Computed values

crystal	symmetry	theory	calculated band-gap energy [eV]
Cu1 K1 Po3 Th1	Cmcm	DFT-HSE06	1.34